Computed values

Within r²SCAN+rVV10, the reaction O-H* + Si2Cl6 → O-Si(SiCl3)Cl2* + HCl at a full inhibitor layer of (dimethylamino)trimethylsilane (bound by SiMe3(NMe2) + H* → SiC3H9* + C2H7N; 0.7 per nm²) on methylated a-SiO2 (SiOCH model) with 2.8 Si-CH3 and 1.4 OH per nm² (A = 1.45 nm² per cell) (remark: one patch of a glass that a learned potential made; the slab may have a lower form) is found to have a reacting H-Cl distance at the transition state of 1.79 Å, a reacting Si-O distance at the transition state of 1.78 Å, a reacting O-H distance at the transition state of 1.05 Å and a reacting Si-Cl distance at the transition state of 2.59 Å.
The S(O) defect in IGZO in P2/m, no. 10 (no cation disorder, O site with first shell of 3 In + 1 Zn at mean distance 2.12 Å, net spin moment 0 μB in charge state +4 and 1 μB in charge state +3) was studied in HISS (remark: it has rearranged away from the named sites; one charge is never the lowest (negative U); an unsure charge correction), where its mass-weighted displacement ΔQ between the charge states (+4/+3) equals 5.86 amu^½ Å and its largest displacement of an atom between the charge states (+4/+3) equals 0.51 Å.
Within r²SCAN+rVV10//rev-vdW-DF2, the reaction Ru(CH3)Cp(CO)* → Ru(CH3)(Cp)* + CO* on Ru(0001) (remark: this method puts whole depositions too far uphill) is found to have a reaction energy (each species adsorbed separately) of -0.34 eV.
The (Al(Hf) + N(O)) complex in monoclinic hafnium oxide (ground-state configuration in each charge state) was studied in HSE06 hybrid DFT (remark: the supercell may bias an open shell's anisotropy; not checked against measurements), where its lowest principal value of the elastic dipole (positive if it expands the crystal) (charge +3, Fermi level at the valence band top) equals -2.6 eV, its middle principal value of the elastic dipole (positive if it expands the crystal) (charge +3, Fermi level at the valence band top) equals 6.6 eV and its highest principal value of the elastic dipole (positive if it expands the crystal) (charge +3, Fermi level at the valence band top) equals 9.1 eV.